Ce5PrN6 (C2/m) by r²SCAN -> net moment without the 4f moments of Pr 3.24 μB per formula unit, magnetisation without the 4f moments of Pr 0.19 T, spin polarisation at Fermi level percent without the 4f moments of Pr 69
Rb4Ce3PrS8 (R-3m) by r2SCAN+rVV10 -> net moment without the 4f moments of Pr 1 μB per formula unit, magnetisation without the 4f moments of Pr 0.025 T
K4CePr3S8 (R-3m) by r2SCAN+rVV10 -> net moment without the 4f moments of Pr 1 μB per formula unit, magnetisation without the 4f moments of Pr 0.026 T
Tl3Ce2PrS6 (C2/m) by r2SCAN+rVV10 -> net moment without the 4f moments of Pr 2 μB per formula unit, magnetisation without the 4f moments of Pr 0.069 T
PrYbS3 (Cmcm) by r²SCAN -> net moment without the 4f moments of Pr 0.00 μB per formula unit